{"formula": "Ba3 Mn1 O9 Sb2", "sg": "P-3m1, No. 164", "case": "Sb-site Sn (SnSb), 1/4 substitution", "xc": "DFT (r2SCAN)", "lattice parameter a [Å]": 5.789, "unit-cell edge length c [Å]": 7.112, "avg. dopant–NN distance (6 neighbors) [Å]": 2.080, "relative change in mean atomic volume [%]": -1.220}
{"formula": "As1 B4 P3(11-20) slab", "sg": "P3m1, No. 156", "case": "4.8-Å-thick slab", "xc": "DFT (r2SCAN)", "ionization potential (IP) [eV]": 5.9}
{"formula": "BaScZn2", "sg": "P4/mmm", "case": "(110) surface, 7.5 Å film", "xc": "DFT (r2SCAN)", "E_surf [J/m^2]": 0.7}
{"formula": "Ru1 W3", "sg": "Pm-3n, No. 223", "xc": "DFT-LDA", "density of states within about 0.4 eV of the Fermi energy [states/eV per atom]": 0.967}
{"formula": "Al3 Ba2 Ga4 Mg1", "sg": "P-4m2, No. 115", "case": "neutral Mg-on-Ba antisite defect (MgBa), 30-atom cell, μi = μi(pure element)", "xc": "optB88-vdW", "remark": "doubtful: it includes the strain energy of another functional's geometry", "energy of formation [eV]": 2.6}
{"formula": "Al1 Ca4 Ga3 O10", "sg": "C2, No. 5", "xc": "MACE-MPA-0+D3(BJ) (machine-learned potential)", "bulk elastic modulus [GPa]": 138}
{"formula": "InGa4Bi", "sg": "P6/mmm", "case": "(11-20) surface, 9.5 Å film", "xc": "hybrid DFT (HSE06)", "computed bandgap energy [eV]": 0.0}
{"formula": "Au1 Ga1 Ni2", "sg": "P4/mmm, No. 123", "case": "neutral Au monovacancy (VAu), 32-atom supercell", "xc": "WC", "density of states within about 0.4 eV of the Fermi energy [states/eV per atom]": 0.811}